Computed values

1. Bi4 Ga1 Sr4 (space group P4₂/nmc): r2SCAN+rVV10 formation energy -0.9 eV/atom
2. Ga1 S5 Y5 (space group C2/m): r²SCAN elastic constant (C44) 34.2 GPa, elastic constant (C55) 51.6 GPa, elastic constant (C66) 35.8 GPa, elastic constant (C15) -12.1 GPa, elastic constant (C25) -0.9 GPa, elastic constant (C35) 15.1 GPa
3. Bi4 Ca1 S7 (space group Cm): GW (G0W0@r2SCAN) calculated least direct gap 1.73 eV, quasiparticle weight at valence top 0.75, quasiparticle weight at conduction bottom 0.79, calculated band gap with spin-orbit coupling 1.05 eV, calculated least direct gap with spin-orbit coupling 1.10 eV
4. Ag1 Ca1 La1 Mg1 (space group P4mm): r²SCAN interband ε2 (3 eV) 7.6, interband ε2 (5 eV) 3.6
5. Ba2 Fe2 N3 (space group Cmce): r²SCAN states at the Fermi level per eV per atom of its element (Ba 5d) 0.18, states at the Fermi level per eV per atom of its element (Fe 3d) 0.46, states at the Fermi level per eV per atom of its element (N 2p) 0.26
6. Tl2YGaCl6 (space group R-3): r2SCAN+rVV10 calculated band gap 3.1 eV
7. Hf1 Pd2 Zn1 (space group Fm-3m): r²SCAN formation energy -0.7 eV/atom
8. Pd6B (space group Fddd): r²SCAN calculated band gap 0.0 eV
9. Sb2 Sc6 Zn1 (space group P-62m): r²SCAN wavelength (dip in reflectance) 460 nm, reflectance (dip in reflectance) 35 %
10. K4 Na2 O15 Si6 (space group C2/c): r²SCAN density 2.50 g/cm³
11. Na2AuTeI6 (space group P1): r2SCAN+rVV10 energy above hull 98 meV/atom, cohesive energy 2.29 eV/atom, density 4.93 g/cm³, formation energy with spin-orbit coupling -0.542 eV/atom
12. Ga8 Ir2 Mn1 (space group C2/m): r²SCAN sizes of spin moments (with spin-orbit coupling, Mn) 2.04 μB
13. ZnGa6Sn (space group P4/mmm): r²SCAN plasma frequency 10.55 eV, rms Fermi velocity 14.3 ×10⁵ m/s, resistivity times mean free path 6.68 ×10⁻¹⁶ Ω m², lowest plasma frequency 10.23 eV, highest plasma frequency 10.71 eV, resistivity times mean free path along best axis 6.45 ×10⁻¹⁶ Ω m²
14. Ge2 Ir1 Mg1 Sr1 (space group I-4m2): r²SCAN field gradient Vzz (Sr) -1.52 ×10²¹ V/m², field gradient's asymmetry (Sr) 0.00, quadrupole coupling size (Sr) 11.2 MHz, highest NQR line (Sr) 1.86 MHz, field gradient Vzz (Mg) 0.53 ×10²¹ V/m², field gradient's asymmetry (Mg) 0.00
15. Cu1 F6 Te1 (space group P-1): HSE calculated least direct gap 2.98 eV
16. Li1 Mo1 O8 Sb2 (space group Cmmm): r2SCAN+U shifted to the HSE06 gap refractive index at long wavelengths 2.20, electronic permittivity 4.85, refractive index at 589 nm 2.32, birefringence at long wavelengths 0.225, birefringence at 589 nm 0.284, onset of direct absorption at 1 per μm 2.83 eV
17. O4 Pd1 Te1 (space group P2₁/c): r²SCAN electrons per atom (filled shells, Pd 4d) 8.4, band centre from the valence band top (filled shells, Pd 4d) -2.44 eV, electrons per atom (filled shells, Te 5s) 0.8, band centre from the valence band top (filled shells, Te 5s) -11.09 eV, electrons per atom (filled shells, Te 5p) 1.3, band centre from the valence band top (filled shells, Te 5p) -7.19 eV
18. MgGa4Al (space group P-6m2): r²SCAN interband ε2 (0.5 eV) 50, interband ε2 (0.75 eV) 78, interband ε2 (1 eV) 71, interband ε2 (1.25 eV) 77, interband ε2 (1.5 eV) 67, interband ε2 (2 eV) 45
19. NaZnAsO₄·2H₂O (space group P-1): HSE calculated band gap 5.3 eV
20. Cr1 Mo6 V2 (space group P-3m1): r²SCAN wavelength (dip in reflectance) 420 nm, reflectance (dip in reflectance) 56 %
21. GeTaSe4 (space group C2/m): r2SCAN+rVV10 interband ε2 (3 eV) 6.9, interband ε2 (5 eV) 12
22. Mg14CdZnO16 (space group Pmmm): HSE calculated band gap with spin-orbit coupling 4.10 eV
23. C15H12Cl4N4S4 (space group C2/c): r2SCAN+rVV10 nearest neighbours (C–H) 1.08 Å, nearest neighbours (C–N) 1.34 Å, nearest neighbours (C–C) 1.39 Å, nearest neighbours (N–S) 1.58 Å, nearest neighbours (C–Cl) 1.78 Å, nearest neighbours (H–Cl) 2.52 Å
24. As1 Ir1 Te1 (space group P2₁/c): r2SCAN + SOC r2SCAN gap with the coupling 0.26 eV